Task: estimate the r2SCAN meta-GGA result for the 197Au Mössbauer spectrum of Y2AgAu2 [P4/mbm].
Answer: quadrupole splitting ΔEQ of Au 1.86 mm/s, principal component of the electric field gradient at the gold site 17.4 ×10²¹ V/m² and asymmetry parameter of the electric field gradient at Au 0.24

Q: What does r2SCAN meta-GGA give for the 197Au Mössbauer spectrum of La3Mg3Pd2Au [P-62m]?
A: The quadrupole splitting ΔEQ of Au is 0.41 mm/s, the principal component of the electric field gradient at the gold site is 3.91 ×10²¹ V/m² and the asymmetry parameter of the electric field gradient at Au is 0.00.

Task: estimate the r2SCAN meta-GGA result for the 197Au nuclear gamma resonance (NGR) spectrum of monoclinic Au2Zn5 [#15].
Answer: quadrupole splitting ΔEQ of Au -1.04 mm/s, principal component of the electric field gradient at the gold site -9.19 ×10²¹ V/m² and asymmetry parameter of the electric field gradient at Au 0.66

Q: What does r2SCAN meta-GGA give for the 197Au Mössbauer spectrum of TiNb2Au [P4mm]?
A: The quadrupole splitting ΔEQ of Au is -2.31 mm/s, the principal component of the electric field gradient at the gold site is -21.8 ×10²¹ V/m² and the asymmetry parameter of the electric field gradient at Au is 0.00.